DFT results

Mg2CdZnO4 in I-42m, (100) surface, 9.4 Å film / r2SCAN+D3(BJ)-ATM / surface energy 2.7 J/m²
rhombohedral Ba₂NiCu in R3m, neutral v_Cu, pure-element reservoirs, 28-atom supercell / DFT-r2SCAN / formation energy 0.3 eV
orthorhombic MgScAg₂F₇ in Imm2, O_F (site 1 of 6), sublattice concentration 1/28 / r2SCAN+D3(BJ)-ATM / substitution energy 3.5 eV
orthorhombic Na₃LiPo₄Se₄S₄ in C222 / AM05 / density of states within about 0.4 eV of the Fermi level 0.230 states/eV per atom
CsK2OsO4 in I-4m2, Ir substituting for Os, 1 in 4 / DFT-r2SCAN / spin polarisation near the Fermi level 95.53 %
hexagonal NbPdSi(10-10) surface in P-62m, 3.7 Å thick film / HSE12s / calculated band gap 0.0 eV
L12 ZrAl₃, Ta_Zr, sublattice concentration 1/8 / r2SCAN+SOC / density of states within about 0.4 eV of the Fermi level 0.425 states/eV per atom
VWSn in I4/mmm, (110) surface, 4.5 Å film / WC / work function 4.4 eV
cubic Sc₂Rh₆B(111) surface in Fm-3m, 18.3 Å thick film / MS1 / density of states within about 0.2 eV of the Fermi level 0.721 states/eV per atom
RbIF, (101) film, about 8 Å thick (on the ordered crystal's own axes), with K for the outermost Rb / DFT-HSE06 / ionization potential 5.4 eV
orthorhombic MoMn₂B₄(100) surface in Immm, 7.5 Å thick film / BEEF-vdW / density of states within about 0.2 eV of the Fermi level 0.451 states/eV per atom / spin polarisation near the Fermi level -11.43 % / largest spin moment on one atom 2.668 μB
trigonal TaNbCN in P3m1, neutral v_Nb (site 3 of 3), pure-element reservoirs, 48-atom supercell / DFT-r2SCAN / formation energy 3.7 eV
triclinic Ga₈Te₃Se₄S in P1, As_Te (site 1 of 3), sublattice concentration 1/6 / rVV10 (remark: doubtful) / net spin moment of the cell 0.494 μB / largest spin moment on one atom 0.038 μB
orthorhombic Ge₂SSe in Pmn2₁ / rev-vdW-DF2 / formation energy -0.3 eV per atom
Rh3Ga2Al2 in R-3m, (0001) surface, 6.7 Å film / r2SCAN+SOC / density of states within about 0.2 eV of the Fermi level 0.483 states/eV per atom
monoclinic BiBO₃ in P2₁/c, Se_O (site 1 of 3), sublattice concentration 1/24 / DFT-r2SCAN / substitution energy 4.0 eV
hexagonal LaSF in P-6m2, Se_F, sublattice concentration 1/18 / WC (remark: doubtful: it includes the strain energy of another functional's geometry) / substitution energy 7.0 eV
orthorhombic Hf₃TaSiC in Aem2 / HISS / volume 16 Å³ per atom
monoclinic Zn₆Sb₃AsO₁₂ in Pc / DFT-r2SCAN / mean electronic relative permittivity 3.566 / long-wavelength refractive index (mean over directions) 1.888
monoclinic Ba₃Hg₁₀In in C2/m, neutral In_Hg (11-fold site), 28-site supercell / DFT-PBEsol / density of states within about 0.4 eV of the Fermi level 0.472 states/eV per atom
tetragonal V₂MnOs in P4/mmm / MS-PBEl / density of states within about 0.4 eV of the Fermi level 0.837 states/eV per atom
orthorhombic Nb₃Ru(001) surface in Cmcm, 6.8 Å thick film / MS-B86bl / work function 4.3 eV
monoclinic GeSi₇ in C2/m, neutral Siᵢ, 48-atom host supercell, Ge-rich regime / DFT-r2SCAN (remark: doubtful: it includes the strain energy of another functional's geometry) / formation energy 4.2 eV
Mo3Al8 in C2/m, Sn substituting for Al (site 2 of 4), 1 in 24 / optB88-vdW / density of states within about 0.4 eV of the Fermi level 0.229 states/eV per atom